amorphous InGaZnO4, O atom (bonded to 2 Ga and 1 Zn; 3.66 Å from the defect) at interstitial H (charge +1; as a hydroxyl; nearest metals Zn at 2.5 Å, Zn at 2.5 Å, In at 2.6 Å, Zn at 2.7 Å and Ga at 3.1 Å) by LAK on r2SCAN geometries (remark: such values missed their lab check; a learned potential made the glass; includes a lasting rearrangement of the glass) => quadrupole coupling C_Q of ¹⁷O 4.78 MHz